Computed values

melt-quenched amorphous (Al$_{0.79}$Y$_{0.21}$)$_{2}$O$_{3}$ was studied in r2SCAN+rVV10 (remark: a learned potential made the glass), where its electronic dielectric constant equals 3.03 and its static dielectric constant equals 10.2.
Within r2SCAN+rVV10, melt-quenched amorphous Hf-La-Zr-O (cation ratio Hf:La:Zr = 61:31:8) (remark: a learned potential made the glass) is found to have an electronic dielectric constant of 4.31 and a static dielectric constant of 22.5.
Within r2SCAN+rVV10, melt-quenched amorphous Zn-Zr-In-O (cation ratio Zn:Zr:In = 42:30:28) (remark: a learned potential made the glass) is found to have an electronic dielectric constant of 4.37 and a static dielectric constant of 17.5.
Within r2SCAN+rVV10, amorphous La56Hf44 oxynitride with 13% N (remark: a learned potential made the glass) is found to have an electronic dielectric constant of 4.56 and a static dielectric constant of 24.2.
amorphous Al70Hf30 oxynitride with 32% N was studied in r2SCAN+rVV10 (remark: a learned potential made the glass), where its electronic dielectric constant equals 4.02 and its static dielectric constant equals 14.2.
amorphous Al49P30B21 oxide was studied in r2SCAN+rVV10 (remark: a learned potential made the glass), where its electronic dielectric constant equals 2.36 and its static dielectric constant equals 5.30.
Within r2SCAN+rVV10, melt-quenched amorphous gallium-germanium-selenium (15 at.% Ga, 20 at.% Ge and 65 at.% Se) (remark: a learned potential made the glass) is found to have an electronic dielectric constant of 6.42 and a static dielectric constant of 9.73.
melt-quenched amorphous Hf$_{20.1}$Y$_{8.4}$Al$_{7.1}$La$_{6.3}$O$_{29.1}$N$_{29.1}$ was studied in r2SCAN+rVV10 (remark: a learned potential made the glass), where its electronic dielectric constant equals 5.29 and its static dielectric constant equals 20.9.
Within r2SCAN+rVV10, melt-quenched amorphous Ba-doped Al$_{2}$O$_{3}$ (21 cation % Ba) (remark: a learned potential made the glass) is found to have an electronic dielectric constant of 2.81 and a static dielectric constant of 9.57.
Within r2SCAN+rVV10, melt-quenched amorphous Al$_{30.4}$Mg$_{14.3}$O$_{45.9}$N$_{9.4}$ (remark: a learned potential made the glass) is found to have an electronic dielectric constant of 2.99 and a static dielectric constant of 9.51.
melt-quenched amorphous Hf-Ti-Zr-Y-O (cation ratio Hf:Ti:Zr:Y = 31:27:27:15) was studied in r2SCAN+rVV10 (remark: a learned potential made the glass), where its electronic dielectric constant equals 4.66 and its static dielectric constant equals 24.8.
melt-quenched amorphous Ta-La-Nb-O (cation ratio Ta:La:Nb = 50:25:25) was studied in r2SCAN+rVV10 (remark: a learned potential made the glass), where its electronic dielectric constant equals 4.23 and its static dielectric constant equals 21.3.
melt-quenched amorphous (Hf$_{0.94}$Ti$_{0.06}$)O$_{2}$ was studied in r2SCAN+rVV10 (remark: a learned potential made the glass), where its electronic dielectric constant equals 4.40 and its static dielectric constant equals 20.2.
Within r2SCAN+rVV10, melt-quenched amorphous (Ti$_{0.13}$Te$_{0.87}$)O$_{2}$ (remark: a learned potential made the glass) is found to have an electronic dielectric constant of 4.75 and a static dielectric constant of 29.6.
Within r2SCAN+rVV10, melt-quenched amorphous ITO (In:Sn = 58:42) (remark: a learned potential made the glass) is found to have an electronic dielectric constant of 4.45 and a static dielectric constant of 16.1.
Within r2SCAN+rVV10, melt-quenched amorphous germanium-silicon-selenium (28 at.% Ge, 36 at.% Si and 36 at.% Se) (remark: a learned potential made the glass) is found to have an electronic dielectric constant of 10.6 and a static dielectric constant of 13.7.
Within r2SCAN+rVV10, melt-quenched amorphous germanium-tellurium-selenium (24 at.% Ge, 14 at.% Te and 62 at.% Se) (remark: a learned potential made the glass) is found to have an electronic dielectric constant of 6.96 and a static dielectric constant of 10.0.
Within r2SCAN+rVV10, amorphous Y35Si30B27Al8 oxide (remark: a learned potential made the glass) is found to have an electronic dielectric constant of 2.99 and a static dielectric constant of 10.4.
Within r2SCAN+rVV10, melt-quenched amorphous Al$_{25.8}$Si$_{13.9}$O$_{48.3}$N$_{12.1}$ (remark: a learned potential made the glass) is found to have an electronic dielectric constant of 2.95 and a static dielectric constant of 8.07.
Within r2SCAN+rVV10, melt-quenched amorphous (Al$_{0.5}$B$_{0.5}$)$_{2}$O$_{3}$ (remark: a learned potential made the glass) is found to have an electronic dielectric constant of 2.49 and a static dielectric constant of 6.09.
melt-quenched amorphous Ta-Ti-Pb-O (cation ratio Ta:Ti:Pb = 46:31:23) was studied in r2SCAN+rVV10 (remark: a learned potential made the glass), where its electronic dielectric constant equals 4.61 and its static dielectric constant equals 23.4.
melt-quenched amorphous (Zr$_{0.39}$Ti$_{0.35}$Si$_{0.26}$)O$_{2}$ was studied in r2SCAN+rVV10 (remark: a learned potential made the glass), where its electronic dielectric constant equals 4.12 and its static dielectric constant equals 17.1.
amorphous Zn70In30 oxide was studied in r2SCAN+rVV10 (remark: a learned potential made the glass), where its electronic dielectric constant equals 4.51 and its static dielectric constant equals 14.4.
melt-quenched amorphous Si$_{32.5}$B$_{4.9}$O$_{43.2}$N$_{19.4}$ was studied in r2SCAN+rVV10 (remark: a learned potential made the glass; the cells have voids), where its electronic dielectric constant equals 2.65 and its static dielectric constant equals 4.84.